First-principles data

Q: What does SCAN give for C1 Ge3 Si2 Sn2 (space group Amm2, #38) (external pressure of 8 GPa)?
A: The D(E) averaged from about 0.2 eV below to about 0.2 eV above EF is 0.116 states/eV per atom.

Q: What does DFT (PBEsol) give for Al1 Cu2 Mg2 (space group Immm, #71)?
A: The D(E) averaged from about 0.2 eV below to about 0.2 eV above EF is 0.314 states/eV per atom, the Hill-averaged shear modulus GH is 42.29 GPa, the VRH Young's modulus is 107.5 GPa, the isotropically averaged Drude plasma energy is 6.861 eV, the ρ0λ averaged over transport directions is 10.40 10⁻¹⁶ Ω m² and the Hill-averaged Poisson ratio is 0.271.

Q: What does LDA (VWN) give for As1 C1 Ti2 (space group P63/mmc, #194)?
A: The D(E) averaged from about 0.2 eV below to about 0.2 eV above EF is 0.637 states/eV per atom.

Q: What does DFT-LDA give for InAl2P2Bi (space group P3m1) (on the lattice of InAl2P2Sb)?
A: The D(E) averaged from about 0.2 eV below to about 0.2 eV above EF is 0.225 states/eV per atom.

Task: estimate the DFT-LDA result for Al1 Se1 (space group P63/mmc, #194).
Answer: D(E) averaged from about 0.2 eV below to about 0.2 eV above EF 0.330 states/eV per atom and average vF 7.279 10⁵ m/s

Q: What does HSE06 hybrid DFT give for Al1 O1 Zr6 (space group R-3, #148)?
A: The D(E) averaged from about 0.2 eV below to about 0.2 eV above EF is 0.600 states/eV per atom.

Task: estimate the HSE06 hybrid DFT result for Hf5Al (space group Cmmm).
Answer: D(E) averaged from about 0.2 eV below to about 0.2 eV above EF 0.778 states/eV per atom, Hill-averaged shear modulus GH 59.56 GPa, VRH Young's modulus 150.1 GPa, Hill-averaged Poisson ratio 0.260, polycrystalline longitudinal sound velocity 3.927 km s⁻¹ and transverse elastic wave velocity in the polycrystal 2.237 km s⁻¹

Task: estimate the r2SCAN meta-GGA result for Al3 Ni4 Zn1 (space group P4/mmm, #123).
Answer: D(E) averaged from about 0.2 eV below to about 0.2 eV above EF 0.469 states/eV per atom

Q: What does HSE06 hybrid DFT give for Mn2FeGa (space group P4/mmm) (remark: doubtful: it relaxed to a cell whose proportions differ from the given one's by over 8%)?
A: The D(E) averaged from about 0.2 eV below to about 0.2 eV above EF is 0.278 states/eV per atom, the spin polarisation in the vicinity of the Fermi level is -8.08 %, the Hill-averaged shear modulus GH is 62.26 GPa, the VRH Young's modulus is 151.0 GPa, the elastic constant C11 is 143.2 GPa and the elastic constant C12 is 48.70 GPa.

Q: What does rSCAN give for Fe1 Nb1 Ru1 Sc1 (space group F-43m, #216)?
A: The D(E) averaged from about 0.2 eV below to about 0.2 eV above EF is 0.192 states/eV per atom and the average vF is 4.139 10⁵ m/s.

Q: What does SCAN give for C2 N2 Nb1 Ti3 (space group P4mm, #99)?
A: The D(E) averaged from about 0.2 eV below to about 0.2 eV above EF is 0.366 states/eV per atom.

Task: estimate the HISS+SOC result for HfNi2Si2 (space group I4/mmm).
Answer: D(E) averaged from about 0.2 eV below to about 0.2 eV above EF 0.301 states/eV per atom